Computed values

| Compound | Space group | Functional | Effective mass of electrons [m₀] |
|---|---|---|---|
| CsNaAgAs | #11 | r2SCAN+rVV10 | 0.30 |
| KLiTiSe3 | #15 | r2SCAN+rVV10 | 2.00 |